Computed values

formula	case	theory	remark	result
a-In–Ga–Zn–O with cation ratio In:Ga:Zn = 2:3:1	O atom (bonded to 1 In and 2 Ga; 3.74 Å from the defect) at interstitial H (charge +1; as a hydroxyl; nearest metals In at 2.5 Å, In at 2.6 Å, In at 2.8 Å, In at 2.9 Å and Ga at 3.1 Å)	r2SCAN	such values missed their lab check; a learned potential made the glass	nuclear quadrupole coupling constant C_Q of ¹⁷O 4.62 MHz; quadrupolar asymmetry 0.46
a-In–Ga–Zn–O with cation ratio In:Ga:Zn = 1:2:1	O atom (bonded to 1 In and 2 Ga; 2.82 Å from the defect) at an O vacancy holding one H (charge -1; as H on metal; the missing O was bonded to 1 In, 1 Ga and 1 Zn; nearest metals Zn at 1.7 Å, Ga at 1.9 Å, In at 2.6 Å, Ga at 3.0 Å and Ga at 3.4 Å)	LAK on r2SCAN geometries	such values missed their lab check; a learned potential made the glass; it may ionize in a larger cell; metals trap two of the electrons, and in HSE06 such forms are almost never as stable as charge +1	nuclear quadrupole coupling constant C_Q of ¹⁷O 4.89 MHz
InGaZnO4 with an amorphous structure	O atom (bonded to 3 In and 1 Zn; 2.70 Å from the defect) at an O vacancy with one H 2.7 Å away (charge -1; as H on metal; the missing O was bonded to 1 In and 3 Zn; the metals nearest to the vacant site are In at 1.4 Å, Zn at 2.2 Å, Zn at 2.4 Å, Zn at 3.0 Å and In at 3.2 Å)	r2SCAN	such values missed their lab check; a learned potential made the glass; metals trap two of the electrons, and in HSE06 such forms are almost never as stable as charge +1; includes a lasting rearrangement of the glass	nuclear quadrupole coupling constant C_Q of ¹⁷O 2.69 MHz; quadrupolar asymmetry 0.69
a-In–Ga–Zn–O with cation ratio In:Ga:Zn = 3:1:1	O atom (bonded to 2 In, 1 Ga and 1 Zn; 3.50 Å from the defect) at interstitial H (charge +1; as a hydroxyl; nearest metals Ga at 2.4 Å, In at 2.6 Å, Ga at 2.6 Å, In at 2.9 Å and In at 2.9 Å)	r2SCAN	such values missed their lab check; a learned potential made the glass	nuclear quadrupole coupling constant C_Q of ¹⁷O 3.18 MHz; quadrupolar asymmetry 0.68
amorphous Ga-Zn oxide (Ga:Zn = 5:1)	O atom (bonded to 3 Ga; 2.58 Å from the defect) at an O vacancy (charge +2; the missing O was bonded to 3 Ga; nearest metals Ga at 1.9 Å, Ga at 2.2 Å, Ga at 2.3 Å, Ga at 3.0 Å and Ga at 3.5 Å)	r2SCAN	such values missed their lab check; a learned potential made the glass	nuclear quadrupole coupling constant C_Q of ¹⁷O 4.72 MHz; quadrupolar asymmetry 0.04
amorphous In-Ga-Zn oxide (In:Ga:Zn = 3:2:1)	O atom (of a hydroxyl; neighbours Zn at 2.03 Å (which has 4 O), In at 2.23 Å (5 O), In at 2.24 Å (6 O); H at 0.969 Å; 0.97 Å from the defect) at interstitial H (charge +1; as a hydroxyl; nearest metals Zn at 2.3 Å, In at 2.4 Å, In at 2.6 Å, In at 2.7 Å and In at 3.5 Å)	LAK on r2SCAN geometries	such values missed their lab check; a learned potential made the glass	nuclear quadrupole coupling constant C_Q of ¹⁷O -5.76 MHz; quadrupolar asymmetry 0.39
a-In–Ga–Zn–O with cation ratio In:Ga:Zn = 5:1:6	O atom (bonded to 2 In and 2 Zn; 2.74 Å from the defect) at an O vacancy with one H 2.5 Å away (charge -1; as H on metal; the missing O was bonded to 3 In; the metals nearest to the vacant site are In at 1.9 Å, In at 2.2 Å, In at 2.4 Å, In at 2.5 Å and Ga at 3.6 Å)	r2SCAN	such values missed their lab check; a learned potential made the glass; it may ionize in a larger cell; metals trap two of the electrons, and in HSE06 such forms are almost never as stable as charge +1; includes a lasting rearrangement of the glass	nuclear quadrupole coupling constant C_Q of ¹⁷O 1.13 MHz; quadrupolar asymmetry 0.54
amorphous In-Ga-O with In:Ga = 1:2	O atom (bonded to 1 In and 2 Ga; 3.51 Å from the defect) (the lower in coupling of 2 such) at an O vacancy (charge +2; the missing O was bonded to 2 In and 1 Ga; nearest metals In at 1.6 Å, Ga at 2.6 Å, In at 2.6 Å, Ga at 3.1 Å and Ga at 3.6 Å)	LAK on r2SCAN geometries	such values missed their lab check; a learned potential made the glass; includes a lasting rearrangement of the glass	nuclear quadrupole coupling constant C_Q of ¹⁷O 4.03 MHz